Simulation summary

At the transition-state theory on r²SCAN+rVV10 level, the reaction Si(nPr)(OMe)3 → C6H15O3Si* + H* (by C-H scission; Si(nPr)(OMe)3 = trimethoxy(propyl)silane) on bare Ru(0001) (1.01 nm² cell, gas at 10 Pa) (remark: this method missed its lab check on sticking probabilities; assumes that the H is carried off; with estimated vibrations) shows a log₁₀ of the net reaction rate per surface site (s⁻¹) at 150 °C, side reactions ignored of 4.3, a log₁₀ of the net reaction rate per surface site (s⁻¹) at 250 °C, side reactions ignored of 4.3, a log₁₀ of the net reaction rate per surface site (s⁻¹) at 350 °C, side reactions ignored of 4.2 and a log₁₀ of the net reaction rate per surface site (s⁻¹) at 450 °C, side reactions ignored of 4.1. According to transition-state theory on r²SCAN+rVV10, the reaction C3H7Cl2OSi* + H2 → C3H8Cl2OSi + H* at a full inhibitor layer of trichloro(propyl)silane (bound by Si(nPr)Cl3 + H* → SiC3H7Cl2* + HCl; 2.7 per nm²) on a-Al$_{2}$O$_{3}$ slab with 7.2 surface OH per nm² (surface cell area 1.11 nm², p = 10 Pa) (remark: this method missed its lab check on layers' densities and losses; one patch of a glass that a learned potential made; the loss may only thin the layer; the slab has a lower form; with estimated vibrations) has a log₁₀ of the net reaction rate per surface site (s⁻¹) at 150 °C, side reactions ignored of -24.3, a log₁₀ of the net reaction rate per surface site (s⁻¹) at 250 °C, side reactions ignored of -19.3, a log₁₀ of the net reaction rate per surface site (s⁻¹) at 350 °C, side reactions ignored of -15.9 and a log₁₀ of the net reaction rate per surface site (s⁻¹) at 450 °C, side reactions ignored of -13.5.